compound; symmetry; system; functional; calculated absorber band gap in the cell [eV]
RhSCl; P6₃mc, hexagonal; light: 405, lifetime: 1, gap: G0W0, bands: semilocal; G0W0 from r2SCAN, with r2SCAN's spin-orbit correction; 2.24
ordered Mg₀.₂₅Cd₀.₅Zn₀.₂₅Te; I4̄2m, tetragonal; light: lamp, lifetime: 1, gap: HSE06, bands: semilocal; HSE06, with r2SCAN's spin-orbit correction; 1.78